DFT results

| Crystal | System | Theory | Remark | Result |
|---|---|---|---|---|
| the reaction Al(CH3)3* + MoO2Cl2* → Al(CH3)3Cl* + MoO2Cl* on Mo(110) | - | harmonic transition-state theory on r2SCAN+rVV10//rev-vdW-DF2 | the same calculation in rev-vdW-DF2 missed its lab check on barriers; only an estimate, as no saddle converged | log10 k_fwd (s⁻¹ per site, unit coverages) at 200 °C 2.9; log10 k_fwd (s⁻¹ per site, unit coverages) at 300 °C 4.7; log10 k_fwd (s⁻¹ per site, unit coverages) at 400 °C 5.9 |
| reaction CH3OH* → CH3* + OH* on Ru(0001) precovered with 1.3 (EtCp) per nm² | surface cell area 1.59 nm² | harmonic transition-state theory on optB88-vdW//rev-vdW-DF2 | the same calculation in rev-vdW-DF2 missed its lab check on clean surfaces' barriers; only an estimate, as no saddle converged | log10 of the rate constant of the forward reaction in s⁻¹ at 200 °C -0.4; log10 of the rate constant of the forward reaction in s⁻¹ at 300 °C 1.9; log10 of the rate constant of the forward reaction in s⁻¹ at 400 °C 3.5; log10 of the backward rate constant in site⁻¹ s⁻¹ at 300 °C and unit coverages -5.1; log10(reaction probability per collision from the gas) at 300 °C, site blocking by the layer ignored -8.4 |